| crystal | space group | theory | remark | ΔH_f [eV per atom] |
|---|---|---|---|---|
| TiZr4 | I4/m | TM | - | 0.07 |
| rhombohedral KIn2Cu3P2 | R-3m | WC | doubtful: it includes the strain energy of another functional's geometry | -0.03 |
| rhombohedral MgHgZn3S5 | R3m | PET-OMat-S+D3(BJ) (machine-learned potential) | - | -0.84 |
| monoclinic InPS2Se2 | C2 | RPA@r2SCAN | - | -0.44 |